Calculated properties

Within r2SCAN meta-GGA, CuFrO2 (space group Cmcm, orthorhombic) is found to have a volume of 23.0 Å³/atom.
Within r2SCAN meta-GGA, Pd2Sc2La (space group I4/mmm, tetragonal) is found to have a colour CIELAB (L*) of 78, a colour CIELAB (a*) of 0.00, a colour CIELAB (b*) of 14 and a colour CIELAB (C*) of 14.
K4Mg3MnF12 (space group Im-3m) was studied in r²SCAN+U, where its nearest neighbours (Mg–F) equals 1.95 Å, its nearest neighbours (Mn–F) equals 2.09 Å and its nearest neighbours (K–F) equals 2.85 Å.
Within r2SCAN meta-GGA, OsGdNa2O6 (space group C2/m, monoclinic) is found to have an energy of formation of -2.01 eV/atom.
Within r2SCAN meta-GGA, skutterudite Ru4TbP12 is found to have a field gradient Vzz (Tb) of 0.00 ×10²¹ V/m², a field gradient Vzz (Ru) of 8.73 ×10²¹ V/m², a field gradient's asymmetry (Ru) of 0.00, a quadrupole coupling size (Ru) of 97.1 MHz, a highest NQR line (Ru) of 29.1 MHz and a field gradient Vzz (P) of -5.68 ×10²¹ V/m².
Within r2SCAN meta-GGA, AuPdV3 (space group I4mm, tetragonal) is found to have a volume of 14.6 Å³/atom.
Within r2SCAN meta-GGA, La8Ga2Ge (space group C2/m) is found to have a width of hyperbolic range of 0.00 eV and a mean interband ε2 from 800 to 2500 nm of 49.
Within r2SCAN meta-GGA, VTiC2 (space group R-3m, rhombohedral) is found to have a volume of 9.5 Å³/atom.
SnGa9Mg2 (space group P4/mmm, tetragonal) was studied in r2SCAN meta-GGA, where its field gradient Vzz (Mg) equals -0.03 ×10²¹ V/m², its field gradient Vzz (Sn) equals 5.87 ×10²¹ V/m² and its field gradient's asymmetry (Sn) equals 0.00.
Within r2SCAN meta-GGA, ZnIr4Ta3 (space group P4/mmm, tetragonal) is found to have an interband ε2 (0.5 eV) of 32, an interband ε2 (0.75 eV) of 21, an interband ε2 (1 eV) of 13, an interband ε2 (1.25 eV) of 8.6, an interband ε2 (1.5 eV) of 9.9 and an interband ε2 (2 eV) of 19.
Within r2SCAN meta-GGA, Ta4Zn5 (space group I4/mmm) is found to have a resistivity times mean free path along worst axis of 25.5 ×10⁻¹⁶ Ω m².
ZnSr2S3 (space group Pnma, orthorhombic) was studied in r2SCAN meta-GGA, where its shear modulus equals 31.6 GPa, its Young's modulus equals 78.9 GPa, its Poisson ratio equals 0.25, its density equals 3.94 g/cm³, its hydrostatic bulk modulus equals 52.3 GPa and its universal anisotropy index equals 0.23.